First-principles data

5-layer stack of WS2 in AbA BaB CbC BcB CbC stacking, registry given bottom first, anions in caps by rev-vdW-DF2 (remark: not checked against measurements) -> vacuum-aligned VBM (upper-side vacuum) -5.342 eV, E<sub>CBM</sub> w.r.t. the vacuum above the top surface -4.289 eV
5-layer stack of MoS2 in AbA CaC AbA BcB CbC stacking, registry given bottom first, anions in caps by rev-vdW-DF2 (remark: not checked against measurements) -> vacuum-aligned VBM (upper-side vacuum) -5.577 eV, E<sub>CBM</sub> w.r.t. the vacuum above the top surface -4.647 eV
few-layer WSe<sub>2</sub> (4 layers) with AbA CaC AcA CaC stacking order, registry given bottom first, anions in caps by DFT (LDA) (remark: not checked against measurements) -> vacuum-aligned VBM (upper-side vacuum) -5.078 eV, E<sub>CBM</sub> w.r.t. the vacuum above the top surface -4.089 eV